Simulation summary

According to PBEsol ΔSCF on r2SCAN geometries, a tungsten divacancy (Vac_W–Vac_W) in 2H-WSe₂ in No. 194 (2H polytype, at the measured lattice, charge 0, atom: Se with 2 Se at 2.49 to 2.59 Å and 1 W at 2.51 Å, bonded to the defect's own Se) (remark: such values missed their lab check, which had only other elements) has an EB(Se 3d) − EB(Se 3d, perfect crystal) of 0.15 eV.
According to r2SCAN ΔSCF, the selenium–selenium complex (Se_Si–Se_Si) in diamond cubic Si (charge 0, atom: Se with 3 Si at 2.41 to 2.42 Å, part of the defect) (remark: such values missed their lab check, which had only other elements; one k-point can split like atoms by about 0.3 eV; less sure, as charge may have moved towards the hole) has a Se 3d core-level binding energy shift relative to substitutional Se on the Si site in charge state 0 of -0.58 eV and a final-state screening term in ΔEB(Se 3d) relative to Se_Si(q = 0) of 0.07 eV.
At the PBEsol ΔSCF on r2SCAN geometries level, Se on C's site in C in Fd-3m (charge 0, atom: Se with 7 C at 1.83 to 2.38 Å, part of the defect) (remark: such values missed their lab check, which had only other elements) shows a Se 3d core-level binding energy shift relative to substitutional Se on the C site in charge state +2 of -4.68 eV.
At the r2SCAN ΔSCF on HSE06+D3(BJ) geometries level, a Se atom (bonded to 3 W at 2.51 to 2.52 Å; 1.6 Å into the monolayer WSe2 from the interface) in a stack of a-HfO₂/ML-WSe₂ (remark: atoms' shifts narrowly missed their lab check; one small model of the interface) shows a core-level Se 3d binding-energy shift (relative to the mean line inside the monolayer WSe2) of 0.01 eV.